Computed values

According to transition-state theory on optB88-vdW//r2SCAN+rVV10, pivalic acid adsorbed on amorphous SiO2 with 4.1 OH per nm² (1.45 nm² cell) (remark: not checked against measurements; one patch of a glass that a learned potential made; the slab has a lower form) has an Arrhenius activation energy of molecular desorption at 250 °C of 1.37 eV, a lg(k_des/s⁻¹), molecular desorption, T = 150 °C of 2.3, a lg(k_des/s⁻¹), molecular desorption, T = 250 °C of 5.4, a lg(k_des/s⁻¹), molecular desorption, T = 350 °C of 7.6 and a lg(k_des/s⁻¹), molecular desorption, T = 450 °C of 9.1.